Calculated properties

Task: estimate the r2SCAN+U result for Sr6CuFe2WO14 [No. 5].
Answer: ΔHf -2.50 eV per atom

Task: estimate the DFT (r2SCAN) result for LiMg6Zn3Be3ScS14 [No. 6].
Answer: ΔHf -1.43 eV per atom

Task: estimate the r2SCAN+rVV10 result for RuP2O6 [C2/c].
Answer: ΔHf -1.86 eV per atom

Q: What does DFT (PBEsol) give for CoRhGa2 [No. 225]?
A: The ΔHf is -0.48 eV per atom.

Task: estimate the hybrid DFT (HSE06) result for Ti7Sn16TeO48 [Cmmm].
Answer: ΔHf -2.04 eV per atom

Task: estimate the DFT (r2SCAN) result for Sr4Sb6O19 [I41/amd].
Answer: ΔHf -2.11 eV per atom

Task: estimate the r2SCAN+D4 result for BiTa3Te5 [No. 8].
Answer: ΔHf -0.30 eV per atom

Task: estimate the DFT (r2SCAN) result for BeAl4B2O10 [No. 7] (non-spin-polarized).
Answer: ΔHf -3.03 eV per atom